| formula | symmetry | system | theory | remark | result |
|---|---|---|---|---|---|
| Co(0001) (clean) | - | band of the Co-Mo stretch of Mo bonded to two Cl, four Co and O (mixed with the motion of the slab's own bonds; symmetric Co-O stretch of O bonded to two Co and Mo; one mode per cell) at the reacting site after the step MoO2Cl2 → MoOCl2* + O*, in-plane cell area of 0.8 nm² | r2SCAN+rVV10 | such values missed their lab check in r2SCAN+rVV10; the product may have lower forms; less sure, as it couples to atoms that were held | ω_harm 305 cm⁻¹ |
| OH-terminated amorphous SiO2 (4.1 OH nm⁻²) | - | band of the antisymmetric Si-O stretch of O bonded to two Si (the lower in wavenumber of 2 such; one mode per cell) at the reacting site after the step O-H* + O-SiMe2(NMe2)* → (O)2SiMe2* + HNMe2 (earlier: SiMe2(NMe2)2 binds at O-H and loses NMe2 as HNMe2), in-plane cell area of 1.5 nm² | rev-vdW-DF2 | such values missed their lab check in r2SCAN+rVV10; one small patch, and a learned potential made the glass; the product may have lower forms | ω_harm 913 cm⁻¹ |
| hydroxylated α-Al2O3(0001) (15.3 bridging OH/nm²) | - | band of the bend of OH bonded to two Al (the 2nd highest in wavenumber of 4 such; 2 modes per cell) at the reacting site after the step O-H* + Si(nPr)Cl3 → O-Si(nPr)Cl2* + HCl, in-plane cell area of 1.4 nm² | PBEsol | such values missed their lab check in r2SCAN+rVV10; the product may have lower forms; less sure, as it couples to atoms that were held | intensity-weighted ⟨ν̃_harm⟩ 851 cm⁻¹ |
| Ru(0001) (clean) | - | band of the rock of CH3 bonded to N (2 modes per cell) at the reacting site after the step NMe2* → NMe* + CH3* (earlier: NMe2 is adsorbed alone), in-plane cell area of 1.0 nm² | PBEsol | such values missed their lab check in r2SCAN+rVV10; the product may have lower forms | intensity-weighted ⟨ν̃_harm⟩ 1046 cm⁻¹ |
| 2H-molybdenum disulphide | - | sulfur-site nitrogen neighboring a sulfur-site vacancy, 2H polytype, at the measured lattice, charge 0, Cs but nearly C3v symmetry, local vibrational mode: the 2nd highest of 3 | RPBE | - | harmonic vibrational wavenumber 670 cm⁻¹ |
| 4H-SiC | P63mc | B on Si's site next to Ga on Si's site, 4H polytype, charge -1, C1 symmetry, local vibrational mode: the 3rd highest of 3, in a phonon gap | PBEsol at r2SCAN's lattice | its lab check passed, but had no case like this | harmonic vibrational frequency (96-site supercell, single k-point) 654 cm⁻¹ |
| ferroelectric orthorhombic hafnia | - | interstitial hydrogen neighboring interstitial oxygen, charge -3, C1 symmetry, local vibrational mode: the 3rd highest of 4 | RPBE at r2SCAN's lattice | - | harmonic vibrational frequency (96-site supercell, single k-point) 988 cm⁻¹ |
| Si0.5Ge0.5(100), dimers OH-terminated on Si and H-terminated on Ge, alternating sides along the row | - | band of the Mo-Cl stretch of Cl bonded to Mo (mixed with the skeletal bend at Mo bonded to Cl and three O; one mode per cell) at the reacting site after the step O-H* + MoO2Cl2 → O-MoO2Cl* + HCl, in-plane cell area of 1.2 nm² | PBEsol | one random arrangement of the alloy; the product may have lower forms | ω_harm 448 cm⁻¹ |
| wurtzite GaN | P63mc | Si on Ga's site next to interstitial F, charge 0, Cs symmetry, local vibrational mode: the 2nd highest of 10 found about its light atoms | r²SCAN | further local modes may be missing | harmonic vibrational wavenumber 792 cm⁻¹ |
| Si(100)-(2×1) with coadsorbed NH2 and H (one pair per dimer, all NH2 along one edge of the dimer row) | - | band of the scissor of NH2 bonded to Hf and Si (one mode per cell) at the reacting site after the step N-H* + Hf(NEtMe)4 → N-Hf(NEtMe)3* + HNEtMe, in-plane cell area of 1.2 nm² | rev-vdW-DF2 | the product may have lower forms | ω_harm 1524 cm⁻¹ |
| Rh(111) (clean) | - | band of the rock of CH3 bonded to N (the 2nd highest in wavenumber of 3 such; one mode per cell) at the reacting site after the step SiMe3(NMe2) → SiMe3* + NMe2*, in-plane cell area of 1.0 nm² | r2SCAN+rVV10 | such values missed their lab check in r2SCAN+rVV10; the product may have lower forms | ω_harm 1111 cm⁻¹; harmonic wavenumber after deuteration (H → D) 908 cm⁻¹ |
| Mo(110) (clean) | - | band of the symmetric Mo-C stretch of CH2 bonded to C and three Mo (mixed with the skeletal bend at CH2 bonded to C and three Mo; skeletal bend at Mo bonded to C and 10 Mo; one mode per cell) at the reacting site before the step Et* + H* → C2H6 (earlier: C2H6 dissociates at a bond to H), in-plane cell area of 1.1 nm² | PBEsol | such values missed their lab check in r2SCAN+rVV10 | ω_harm 459 cm⁻¹ |
| InP (indium phosphide) | - | phosphorus-site nitrogen neighboring a phosphorus-site vacancy, charge -1, C1 symmetry, local vibrational mode: the highest of 3 | RPBE at r2SCAN's lattice | - | harmonic vibrational frequency (64-site supercell, single k-point) 460 cm⁻¹ |
| OH-terminated amorphous InGaZnO4 (6.9 OH nm⁻²) | - | band of the torsion of OH bonded to Ga (one mode per cell) at the reacting site before the step O-H* + O-AlMe2* → (O)2AlMe* + CH4 (earlier: AlMe3 monomer binds at O-H and loses Me as CH4), in-plane cell area of 1.2 nm² | rev-vdW-DF2 | such values missed their lab check in r2SCAN+rVV10; one small patch, and a learned potential made the glass | ω_harm 363 cm⁻¹ |
| zinc blende ZnS | F-43m | zinc-site vacancy neighboring interstitial hydrogen, charge -1, C3v symmetry, local vibrational mode: the highest of 3, mainly a stretch of S-H | RPBE at r2SCAN's lattice | - | harmonic vibrational frequency (64-site supercell, single k-point) 2441 cm⁻¹ |
| CdTe (cadmium telluride) | - | tellurium-site arsenic neighboring tellurium-site phosphorus, charge +1, Cs symmetry, local vibrational mode: the 3rd highest of 4 | HSE06 at r2SCAN's lattice | - | harmonic vibrational frequency (64-site supercell, single k-point) 261 cm⁻¹ |
| cubic yttria | Ia-3 | yttrium-site germanium neighboring yttrium-site silicon, charge +2, C1 symmetry, local vibrational mode: the 4th highest of 4 found about its light atoms | r²SCAN | its lab check passed, but had no case like this | harmonic vibrational wavenumber 729 cm⁻¹; harmonic LVM frequency ω with ³⁰Si instead of ²⁸Si as the defect Si atom 725 cm⁻¹ |
| β-Si3N4(10-10) covered with NH2 (4.5 nm⁻²) and NH (4.5 nm⁻²) | - | band of the Si-N stretch of NH bonded to Hf and Si (mixed with the Si-N stretch of NH2 bonded to Si; one mode per cell) at the reacting site after the step N-H* + HfCl4 → N-HfCl3* + HCl, in-plane cell area of 1.3 nm² | PBEsol | such values missed their lab check in r2SCAN+rVV10; the product may have lower forms | ω_harm 868 cm⁻¹ |
| (2×2)-O/Ir(111), 0.25 ML in fcc hollow sites | - | band of the scissor of CH2 bonded to C and Ir (one mode per cell) at the reacting site after the step Ru(EtCp)2 → C14H17Ru* + H* (Ru(EtCp)2 dissociates at a C-H bond of an ethyl's CH3), in-plane cell area of 1.0 nm² | r2SCAN+rVV10 | such values missed their lab check in r2SCAN+rVV10; the product may have lower forms | ω_harm 1418 cm⁻¹ |
| hexagonal lanthana | P-3m1 | lanthanum-site yttrium neighboring interstitial oxygen, charge +2, at a 4-fold site of O, C1 symmetry, local vibrational mode: the highest of 2 | r²SCAN | its lab check passed, but had no case like this; the structure may be metastable in r2SCAN | harmonic vibrational wavenumber 919 cm⁻¹; harmonic wavenumber ν̃ of the doubly ¹⁸O-labelled defect (both ¹⁶O replaced) 893 cm⁻¹ |
| wurtzite AlN | P63mc | Ga on Al's site next to Si on Al's site, charge -1, Cs symmetry, local vibrational mode: the only one, mainly a stretch of N-Si | PBEsol at r2SCAN's lattice | - | harmonic vibrational frequency (72-site supercell, single k-point) 948 cm⁻¹ |
| H-terminated Ge(100)-(2×1) (one H per dimer atom) | - | band of the antisymmetric Hf-N stretch of N bonded to two C and Hf (mixed with the N-C stretch of CH2 bonded to C and N; one mode per cell) at the reacting site after the step Ge-H* + Hf(NEtMe)4 → Ge-Hf(NEtMe)3* + HNEtMe, in-plane cell area of 1.3 nm² | r2SCAN+rVV10 | the product may have lower forms | ω_harm 517 cm⁻¹; harmonic wavenumber after deuteration (H → D) 465 cm⁻¹ |
| W(110) (clean) | - | band of the Mo-Cl stretch of Cl bonded to Mo and W (one mode per cell) at the reacting site after the step MoCl4* → MoCl3* + Cl* (earlier: MoCl5 dissociates at its bond to Cl), in-plane cell area of 1.1 nm² | rev-vdW-DF2 | such values missed their lab check in r2SCAN+rVV10; the product may have lower forms | ω_harm 313 cm⁻¹ |